{"formula": "an As vacancy with added Cl near the interface of Al2O3 on As-terminated In0.5Ga0.5As(001)", "case": "1.1 Å into the In0.5Ga0.5As from interface 1, the upper As-terminated (001) face of In0.5Ga0.5As against Al2O3", "xc": "HSE06", "remark": "one site in one model; one charge is only metastable; the glass itself may hold the carrier; this method missed its lab check", "(+2/+1) charge transition level above the VBM of In₀.₅Ga₀.₅As [eV]": 0.82}